Computed values

| Crystal | Space group | Theory | Electron effective mass [m_0] |
|---|---|---|---|
| MnIn₂SnCl₆ (manganese indium tin chloride) | R3̄ | r2SCAN+U+rVV10 | 0.75 |
| Rb₂Sc₂PaTe₆ (rubidium scandium protactinium telluride) | C2/m | r2SCAN+rVV10 | 1.40 |
| Dion–Jacobson perovskite Nb₃Sr₂RbO₁₀ | - | DFT-r2SCAN | 0.45 |
| β-zinc metaphosphate | - | DFT-r2SCAN | 0.52 |
| Sr₃ScCrO₆ (strontium scandium chromium oxide) | R3̄c | r2SCAN+U | 2.40 |
| C₁₀H₅FO₃ | P1̄ | r2SCAN+rVV10 | 2.10 |
| Ta₉O₂₅P | I4̄ | DFT-r2SCAN | 1.40 |
| SnCs₂I₃Cl | Immm | r2SCAN+rVV10 | 0.15 |
| CsFeP2O7 | P21/c | r2SCAN+U | 32.00 |
| Rb3Fe2S4 | Pnma | r2SCAN+rVV10 | 26.00 |
| C17H11BrN2 | P-1 | r2SCAN+rVV10 | 2.90 |
| CaMoN₃ (calcium molybdenum nitride) | C2/m | DFT-r2SCAN | 2.80 |
| C₂H₆Cd₃I₆N₂O₂ | Pnnm | r2SCAN+rVV10 | 1.80 |
| Ba₂NpVO₆ (barium neptunium vanadium oxide) | Fm3̄m | DFT-r2SCAN | 3.70 |
| CaAg3Cl6 | P-1 | r2SCAN+rVV10 | 9.80 |
| K₄Pa₃UO₁₂ (potassium protactinium uranium oxide) | Im3̄m | DFT-r2SCAN | 14.00 |